According to r2SCAN+rVV10, orthorhombic BeSiN2 has a density ρ of 3.25 g/cm^3, an energy above the convex hull of competing phases of -150 meV per atom and a crystal binding energy relative to isolated atoms of 6.03 eV per atom. Experiment gives BeSiN2 (Pna21) a density of 3.24 g/cm³ (298 K, X-ray).
At the r2SCAN meta-GGA level, HfSi2O3N2 (Pbam) shows a density ρ of 5.43 g/cm^3, an energy above the convex hull of competing phases of 175 meV per atom and a crystal binding energy relative to isolated atoms of 6.62 eV per atom.
At the r2SCAN meta-GGA level, InS (Pnnm, #58) shows a density ρ of 4.45 g/cm^3, an energy above the convex hull of competing phases of -42 meV per atom and a crystal binding energy relative to isolated atoms of 3.38 eV per atom. When it is measured, the density is 5.2 g/cm³ (orthorhombic, 298 K).
According to r2SCAN+rVV10, LiDy2TaO6 (P21/c, #14) has a density ρ of 8.72 g/cm^3 and an energy above the convex hull of competing phases of 20 meV per atom.
According to r2SCAN meta-GGA, Cs3AlO3 (C2/m, #12) has a density ρ of 4.93 g/cm^3, an energy above the convex hull of competing phases of 9 meV per atom and a crystal binding energy relative to isolated atoms of 4.11 eV per atom.
According to rev-vdW-DF2, BaCa2Bi3 (Pmmm, #47) has a density ρ of 7.09 g/cm^3, an energy above the convex hull of competing phases of 64 meV per atom and an electronic density of states at the Fermi level N(EF) of 0.33 per eV per atom.
At the r2SCAN+rVV10 level, CaNiCo2O6 (Cmcm) shows a density ρ of 4.76 g/cm^3, an energy above the convex hull of competing phases of -23 meV per atom and a crystal binding energy relative to isolated atoms of 5.16 eV per atom.
At the r2SCAN meta-GGA level, Hf2Al3 (Fdd2) shows a density ρ of 8.10 g/cm^3, an energy above the convex hull of competing phases of 20 meV per atom, a crystal binding energy relative to isolated atoms of 5.18 eV per atom and an electronic density of states at the Fermi level N(EF) of 0.45 per eV per atom. As measured, it has a density of 8.036 g/cm³ (X-ray).
According to r2SCAN meta-GGA, TiTa2W2N3 (I4/mmm, #139) has a density ρ of 14.49 g/cm^3, an energy above the convex hull of competing phases of 95 meV per atom, a crystal binding energy relative to isolated atoms of 7.43 eV per atom and an electronic density of states at the Fermi level N(EF) of 0.23 per eV per atom.
At the r2SCAN meta-GGA level, ScBeB4 (Cmmm, #65) shows a density ρ of 3.17 g/cm^3, an energy above the convex hull of competing phases of -11 meV per atom, a crystal binding energy relative to isolated atoms of 5.96 eV per atom and an electronic density of states at the Fermi level N(EF) of 0.12 per eV per atom.
According to r2SCAN+U, GdMo5O8 (P21/c, #14) has a density ρ of 7.15 g/cm^3 and an energy above the convex hull of competing phases of 200 meV per atom.
According to r2SCAN meta-GGA, Hg3V2O6 (C2/m, #12) has a density ρ of 6.63 g/cm^3, an energy above the convex hull of competing phases of 43 meV per atom and a crystal binding energy relative to isolated atoms of 4.19 eV per atom.
At the r2SCAN+rVV10 level, Ba2AuO3 (C2/m, #12) shows a density ρ of 7.80 g/cm^3, an energy above the convex hull of competing phases of 26 meV per atom and a crystal binding energy relative to isolated atoms of 4.90 eV per atom.
According to r2SCAN meta-GGA, La3CdRh4O14 (C2, #5) has a density ρ of 6.95 g/cm^3, an energy above the convex hull of competing phases of 21 meV per atom, a crystal binding energy relative to isolated atoms of 5.30 eV per atom and an electronic density of states at the Fermi level N(EF) of 0.23 per eV per atom.
At the r2SCAN+rVV10 level, CaCdS2 (R-3m) shows a density ρ of 4.21 g/cm^3, an energy above the convex hull of competing phases of 40 meV per atom and a crystal binding energy relative to isolated atoms of 4.02 eV per atom.
At the r2SCAN+rVV10 level, LiBeSb (P63mc) shows a density ρ of 4.53 g/cm^3, an energy above the convex hull of competing phases of 13 meV per atom and a crystal binding energy relative to isolated atoms of 3.09 eV per atom.
At the vdW-DF3-opt2 level, Mg3B4H2 (P-3m1) shows a density ρ of 2.17 g/cm^3, an energy above the convex hull of competing phases of 79 meV per atom and an electronic density of states at the Fermi level N(EF) of 0.20 per eV per atom.
According to r2SCAN meta-GGA, Nb4Be2C5 (P-3m1, #164) has a density ρ of 6.72 g/cm^3, an energy above the convex hull of competing phases of 25 meV per atom, a crystal binding energy relative to isolated atoms of 7.01 eV per atom and an electronic density of states at the Fermi level N(EF) of 0.21 per eV per atom.
At the r2SCAN meta-GGA level, Ti3WO (P4/mmm, #123) shows a density ρ of 8.22 g/cm^3, an energy above the convex hull of competing phases of 90 meV per atom, a crystal binding energy relative to isolated atoms of 6.12 eV per atom and an electronic density of states at the Fermi level N(EF) of 0.81 per eV per atom.
According to r2SCAN+U, V11SiO24 (P-1, #2) has a density ρ of 4.64 g/cm^3 and an energy above the convex hull of competing phases of 26 meV per atom.
At the r2SCAN meta-GGA level, B2P2O7F2 (P-3) shows a density ρ of 2.71 g/cm^3 and a crystal binding energy relative to isolated atoms of 5.67 eV per atom.
At the r2SCAN meta-GGA level, Cu3Zn2Ga (Pmma, #51) shows a density ρ of 8.53 g/cm^3, an energy above the convex hull of competing phases of 27 meV per atom, a crystal binding energy relative to isolated atoms of 3.01 eV per atom and an electronic density of states at the Fermi level N(EF) of 0.25 per eV per atom.
At the r2SCAN meta-GGA level, RaSiI (I-4) shows a density ρ of 4.63 g/cm^3, an energy above the convex hull of competing phases of 61 meV per atom and a crystal binding energy relative to isolated atoms of 3.62 eV per atom.
According to r2SCAN+U, ZnNi17O18(SeO3)2 (R-3m, #166) has a density ρ of 5.82 g/cm^3 and an energy above the convex hull of competing phases of 36 meV per atom.
According to r2SCAN+U, Tl2Ni2O7 (Imma) has a density ρ of 9.06 g/cm^3 and an energy above the convex hull of competing phases of 104 meV per atom.
At the r2SCAN meta-GGA level, MoTc4BeSi2 (I4/mcm, #140) shows a density ρ of 8.85 g/cm^3, an energy above the convex hull of competing phases of 47 meV per atom, a crystal binding energy relative to isolated atoms of 5.84 eV per atom and an electronic density of states at the Fermi level N(EF) of 0.89 per eV per atom.
According to r2SCAN+rVV10, Na2HgSiS4 (I-4, #82) has a density ρ of 3.52 g/cm^3, an energy above the convex hull of competing phases of 35 meV per atom and a crystal binding energy relative to isolated atoms of 3.44 eV per atom.
At the r2SCAN meta-GGA level, ZnGa3GeP5 (C2221) shows a density ρ of 4.15 g/cm^3, an energy above the convex hull of competing phases of 3 meV per atom and a crystal binding energy relative to isolated atoms of 3.51 eV per atom.
According to r2SCAN meta-GGA, Y5As3 (P63/mcm, #193) has a density ρ of 5.80 g/cm^3, an energy above the convex hull of competing phases of 105 meV per atom, a crystal binding energy relative to isolated atoms of 4.91 eV per atom and an electronic density of states at the Fermi level N(EF) of 0.67 per eV per atom.
According to DFT (PBEsol), Pt4PbGe6P6 (R-3, #148) has a density ρ of 9.07 g/cm^3, an energy above the convex hull of competing phases of 35 meV per atom and an electronic density of states at the Fermi level N(EF) of 0.11 per eV per atom.
According to r2SCAN+rVV10, Tl9BiTe6 (I4/m, #87) has a density ρ of 9.00 g/cm^3, an energy above the convex hull of competing phases of -18 meV per atom and a crystal binding energy relative to isolated atoms of 2.78 eV per atom.
At the r2SCAN+rVV10 level, MgCd7Te8 (F-43m, #216) shows a density ρ of 5.52 g/cm^3, an energy above the convex hull of competing phases of 1 meV per atom and a crystal binding energy relative to isolated atoms of 2.53 eV per atom.